First-principles data

- PbMn7O12 [Im-3]: r2SCAN+U Im ε_inter at ħω = 3 eV 2.2, Im ε_inter at ħω = 5 eV 7.7